Computed values

According to LC-ωPBE, an O vacancy near the interface of SiO2 on polar Al0.25Ga0.75N surfaces (3.0 Å into the amorphous SiO2 from interface 1, the metal face, (0001), of Al0.25Ga0.75N against SiO2, total charge 0, reaction: Si-Si + a free H atom → Si• + H-Si, or a bridge of H) (remark: one path at one site in one model; not checked against measurements) has an ETS − EIS of 0.23 eV, a reverse energy barrier of 0.80 eV and a reaction energy of -0.57 eV. According to LC-ωPBE, a Si dangling bond (backed by two Si and one Ge, a centre of the Pb family) near the interface of SiO2 on Si0.5Ge0.5(001) coherently strained to Si (0.9 Å into the Si0.5Ge0.5 from interface 1, total charge 0, reaction: Si• + HCl → Si-Cl + H) (remark: one path at one site in one model; a route with other bond changes is lower; the released atom ends up bonded, not free; not checked against measurements) has an ETS − EIS of 0.82 eV. At the RPBE level, a near-interface Al-O bond in amorphous Al2O3 on 1L MoS2 (2.1 Å into the amorphous Al2O3 from interface 1, total charge 0, reaction: among the atoms of Al-O + HF, a step that breaks Al-O, Al-O, Al-O and O-H and forms Al-O, Al-O and O-H) (remark: one path at one site in one model; a more direct path may be much lower; may include a change elsewhere in the stack; not checked against measurements) shows an ETS − EIS of 0.44 eV and a reverse energy barrier of 0.75 eV. According to r2SCAN, a two-Si-backed N dangling-bond trap near Si3N4 on polar-face Al0.25Ga0.75N (2.7 Å into the amorphous Si3N4 from interface 1, the metal face, (0001), of Al0.25Ga0.75N against Si3N4, total charge +1, reaction: among the atoms of N-H + H on an anion, a step that breaks Al-H, N-H and N-H and forms H-H and N-H) (remark: one path at one site in one model; a more direct path may be much lower; not checked against measurements) has an ETS − EIS of 2.30 eV and a reverse energy barrier of 2.22 eV. At the HSE06+D3(BJ) level, an O vacancy near the interface of amorphous SiO2 on monolayer MoS2 (4.5 Å into the amorphous SiO2 from interface 1, total charge +1, reaction: Si-H-Si → Si-Si + H on a nearby anion) (remark: one path at one site in one model; not checked against measurements) shows an ETS − EIS of 2.05 eV. At the HSE06 level, nitrogen vacancy (V_N) in the vicinity of the HfO2/GaN(0001) interface (1.5 Å into the GaN from interface 1, the Ga face, (0001), of GaN against HfO2, total charge +1, reaction: the N vacancy + H2 → 2 H on its cations) (remark: one path at one site in one model; the start was held apart, and is no minimum; a doubtful saddle; may include a change elsewhere in the stack; no saddle lies above both ends; the climb out of an intermediate well exceeds this barrier; more than one step, with one saddle converged; not checked against measurements) shows an ETS − EIS of 0.00 eV. According to HISS, a vacant O site near the interface of orthorhombic-phase HfO2(100) on amorphous SiO2 (1.9 Å into the amorphous SiO2 from interface 1, total charge 0, reaction: Si-Si + H2 → Si-H + H-Si) (remark: one path at one site in one model; may include a change elsewhere in the stack; not checked against measurements) has an ETS − EIS of 2.55 eV. At the HISS level, a Si dangling bond (backed by three Si, a centre of the Pb family) near the interface of SiO2 on Si0.75Ge0.25(110) coherently strained to Si (0.7 Å into the Si0.75Ge0.25 from interface 2, total charge 0, reaction: Si• + HF → Si-F + H) (remark: one path at one site in one model; the released atom ends up bonded, not free; not checked against measurements) shows an ETS − EIS of 1.16 eV, a reverse energy barrier of 1.28 eV and a reaction energy of -0.12 eV. At the HSE06 level, an O vacancy near the interface of amorphous Al2O3 on β-Ga2O3(-201) (0.7 Å into the amorphous Al2O3 from interface 2, total charge +2, reaction: H in the O vacancy + H on a nearby anion → the vacancy + H2) (remark: one path at one site in one model; the reactants have a lower arrangement; not checked against measurements) shows an ETS − EIS of 0.57 eV and a reaction energy of 0.43 eV. At the r2SCAN level, ordinary Al–O bond in the vicinity of the interface of amorphous Al2O3 on amorphous Si3N4 (1.1 Å into the amorphous Al2O3 from interface 1, total charge 0, reaction: Al-O + H2 → Al-H + H-O) (remark: one path at one site in one model; not checked against measurements) shows an ETS − EIS of 1.54 eV, a reverse energy barrier of 0.47 eV and a reaction energy of 1.08 eV. According to HISS, an N dangling bond (backed by three Si) near the interface of Si3N4 on Si(111) (5.2 Å into the amorphous Si3N4 from interface 1, total charge 0, reaction: N-H → bare N + H on a nearby anion) (remark: one path at one site in one model; not checked against measurements) has an ETS − EIS of 0.90 eV, a reverse energy barrier of 0.64 eV and a reaction energy of 0.26 eV. At the RPBE level, a regular Si-N bond near the interface of nitrided SiO2 on the polar faces of 4H-SiC (1.2 Å into the 4H-SiC from interface 2, the C face, (000-1), of 4H-SiC against nitrided SiO2, total charge 0, reaction: among the atoms of Si-N + H2O, a step that breaks O-H and forms N-H and Si-O) (remark: one path at one site in one model; a more direct path may be much lower; not checked against measurements) shows an ETS − EIS of 0.38 eV and a reverse energy barrier of 0.20 eV. According to HISS, an N vacancy near the pseudomorphic Al0.25Ga0.75N/GaN(0001) interface (4.2 Å into the GaN from interface 1, the Ga face, (0001), of GaN against Al0.25Ga0.75N, total charge +1, reaction: the N vacancy + H2 → 2 H on its cations) (remark: one path at one site in one model; not checked against measurements) has an ETS − EIS of 0.18 eV, a reverse energy barrier of 2.16 eV and a reaction energy of -1.98 eV. According to HISS, a Ge DB backed by three Ge atoms near the Ge(001)/GeO2 interface (0.9 Å into the Ge from interface 1, total charge 0, reaction: Ge-H → bare Ge + H on a nearby anion) (remark: one path at one site in one model; not checked against measurements) has an ETS − EIS of 0.87 eV, a reverse energy barrier of 0.27 eV and a reaction energy of 0.59 eV. At the HISS level, an intact Ga-O bond near the interface of amorphous SiO2 on (-201) β-Ga2O3 (0.0 Å into the β-Ga2O3 from interface 1, total charge 0, reaction: Ga-O + HCl → Ga-Cl + H-O) (remark: one path at one site in one model; the bonds that change differ from those named; not checked against measurements) shows an ETS − EIS of 1.48 eV, a reverse energy barrier of 1.73 eV and a reaction energy of -0.24 eV. According to HSE06, a regular O atom near the interface of Al2O3 on cation-terminated In0.5Ga0.5As(001) (0.5 Å into the amorphous Al2O3 from interface 1, the upper cation-terminated (001) face of In0.5Ga0.5As against Al2O3, total charge +1, reaction: H in a bond of the channel → H on the interface's O) (remark: one path at one site in one model; the bonds that change differ from those named; not checked against measurements) has an ETS − EIS of 0.88 eV. At the RPBE level, oxygen vacancy (V_O) in the vicinity of the SiO2/Si(001) interface (5.9 Å into the amorphous SiO2 from interface 1, total charge 0, reaction: Si-Si + HCl → Si-Cl + H-Si) (remark: one path at one site in one model; may include a change elsewhere in the stack; not checked against measurements) shows an ETS − EIS of 2.05 eV, a reverse energy barrier of 1.39 eV and a reaction energy of 0.65 eV. At the r2SCAN level, a Si dangling bond (backed by three Si) near the interface of Al2O3 on Si(001) (0.5 Å into the Si from interface 2, the lower (001) face of Si against Al2O3, total charge 0, reaction: Si-H + HF → Si-F + H2) (remark: one path at one site in one model; not checked against measurements) shows an ETS − EIS of 1.30 eV, a reverse energy barrier of 1.83 eV and a reaction energy of -0.54 eV. At the RPBE level, oxygen vacancy (V_O) in the vicinity of the HfSiO4/Si(001) interface (0.4 Å into the amorphous HfSiO4 from interface 1, the upper (001) face of Si against HfSiO4, total charge 0, reaction: the O vacancy + H2 → 2 H on its cations) (remark: one path at one site in one model; not checked against measurements) shows an ETS − EIS of 0.87 eV, a reverse energy barrier of 0.90 eV and a reaction energy of -0.03 eV. According to r2SCAN+rVV10, a near-interface oxygen vacancy in the a-Al2O3/ZnO(11-20) stack (5.3 Å into the amorphous Al2O3 from interface 1, total charge 0, reaction: the O vacancy + H2 → 2 H on its cations) (remark: one path at one site in one model; not checked against measurements) has an ETS − EIS of 0.65 eV, a reverse energy barrier of 1.79 eV and a reaction energy of -1.14 eV. At the RPBE level, a regular Si-O bond near the interface of HfO2/SiO2 on a Si0.75Ge0.25(001) layer strained to Si (0.5 Å into the amorphous SiO2 from interface 1, the upper (001) face of Si0.75Ge0.25 against SiO2, total charge 0, reaction: Si-O + HCl → Si-Cl + H-O) (remark: one path at one site in one model; not checked against measurements) shows an ETS − EIS of 0.69 eV, a reverse energy barrier of 0.40 eV and a reaction energy of 0.29 eV. According to r2SCAN, an O vacancy near the interface of Al2O3 on 4H-SiC(0001) (2.9 Å into the amorphous Al2O3 from interface 1, the Si face, (0001), of 4H-SiC against Al2O3, total charge +1, reaction: H in the O vacancy → the vacancy + H on a nearby anion) (remark: one path at one site in one model; not checked against measurements) has an ETS − EIS of 2.26 eV, a reverse energy barrier of 1.04 eV and a reaction energy of 1.22 eV. At the HISS level, Si dangling bond back-bonded to two N and one O near the Si4O5N2/Si(001) interface (1.9 Å into the amorphous Si4O5N2 from interface 1, total charge 0, reaction: Si-F + H2O → Si-OH + HF) (remark: one path at one site in one model; not checked against measurements) shows an ETS − EIS of 2.06 eV, a reverse energy barrier of 1.77 eV and a reaction energy of 0.29 eV. According to HSE06, an O vacancy near the interface of SiO2 on Ge(001) (0.5 Å into the amorphous SiO2 from interface 1, total charge 0, reaction: Si-Ge + H2O → Si-OH + H-Ge) (remark: one path at one site in one model; may include a change elsewhere in the stack; more than one step, with one saddle converged; not checked against measurements) has an ETS − EIS of 1.11 eV and a reverse energy barrier of 1.39 eV.